| formula | space group | functional | remark | result |
|---|---|---|---|---|
| tetragonal InB3P2Sb2 | P-4m2, No. 115 | mBEEF | - | volume per atom 17.9 Å³/atom |
| tetragonal AcSBr | P4/nmm, No. 129 | vdW-DF2 | - | single-crystal elastic constant C33 77.90 GPa; single-crystal elastic constant C44 7.56 GPa; Poisson's ratio (Hill) 0.360; polycrystalline longitudinal elastic wave velocity v_l 3.367 km/s; v_t (polycrystal) 1.573 km/s; elastic Debye temperature θ_D 162.2 K |
| orthorhombic ordered PbGe0.25Sn0.75 | Amm2, No. 38 | HSE | - | calculated band gap 0.00 eV |
| tetragonal FeTi4 | I4/m, No. 87 | MACE-MPA-0 (machine-learned potential) | without LO-TO splitting | top zone-centre optical mode 227 cm⁻¹ |
| InGa3As3N | Pm | r²SCAN | - | lattice parameter along the a axis 6.339 Å; unit-cell parameter b 3.892 Å; unit cell dimension c 6.707 Å; calculated density 5.647 g/cm3; mean nearest-neighbour distance 2.229 Å; lattice angle β of the conventional cell 90.28 degrees |
| CaSnTe2 | R-3m | GGA-PBEsol | - | single-crystal elastic constant C13 33.64 GPa; single-crystal elastic constant C33 66.55 GPa; single-crystal elastic constant C44 38.33 GPa; Poisson's ratio (Hill) 0.260; polycrystalline longitudinal elastic wave velocity v_l 3.737 km/s; v_t (polycrystal) 2.127 km/s |
| tetragonal ordered PbS0.5Se0.25Te0.25 | I-4m2, No. 119 | r2SCAN+SOC | - | volume per atom 29.4 Å³/atom |
| trigonal Ga2Pd2YBa | P-3m1, No. 164 | rev-vdW-DF2 | - | enthalpy of formation -0.76 eV atom⁻¹ |
| tetragonal ThHfCl8 | I-4m2, No. 119 | PET-OMat-S (machine-learned potential) | - | bulk modulus K 35 GPa |
| orthorhombic InLiSi2O6 | C222, No. 21 | GGA-PBEsol | - | bulk modulus K 97 GPa |
| tetragonal In2Zr2Sc4ON | I4/mmm, No. 139 | GGA-PBEsol | - | bulk modulus K 123 GPa |
| orthorhombic Mo3ZrB4 | Pmm2, No. 25 | HSE | - | calculated band gap 0.00 eV |